DFT results

We ran PBE on sulvanite-type Cu3TaTe4 and found that its Hill shear modulus is 19.93 GPa, its Young's modulus (Voigt–Reuss–Hill average) is 48.73 GPa, its elastic stiffness coefficient c11 is 56.78 GPa, its elastic stiffness coefficient c12 is 15.46 GPa and its elastic stiffness coefficient c44 is 19.47 GPa.
When Al2O6SnSr in P4/mmm is calculated with MACE-MPA-0 (machine-learned potential), the Hill shear modulus is 50.60 GPa, the Young's modulus (Voigt–Reuss–Hill average) is 137.8 GPa, the elastic stiffness coefficient c11 is 218.3 GPa, the elastic stiffness coefficient c12 is 156.9 GPa, the elastic stiffness coefficient c13 is 112.4 GPa and the elastic stiffness coefficient c33 is 290.1 GPa.
When ordered Ge0.875Si0.125 in Pmn2_1 is calculated with PET-OMAD-S (machine-learned potential), the Hill shear modulus is 43.39 GPa, the Young's modulus (Voigt–Reuss–Hill average) is 107.8 GPa, the Poisson's ratio (Hill) is 0.243, the Vickers hardness (empirical model) is 6.552 GPa, the longitudinal wave speed cL in a polycrystal is 5.062 km s⁻¹ and the aggregate shear-wave velocity VS is 2.951 km s⁻¹.
We ran MACE-MPA-0 (machine-learned potential) on B4Ga3O12Sc in R32 and found that its Hill shear modulus is 65.15 GPa, its Young's modulus (Voigt–Reuss–Hill average) is 173.7 GPa, its elastic stiffness coefficient c11 is 350.0 GPa, its elastic stiffness coefficient c12 is 179.9 GPa, its elastic stiffness coefficient c13 is 82.71 GPa and its elastic stiffness coefficient c33 is 234.8 GPa.